Computed values

formula  symmetry  theory  volume [Å³ per atom]
CoMnF6  P2/c  r2SCAN+U  12.2
sulvanite-type Cu3TaSe4  P-43m  HSE06  23.8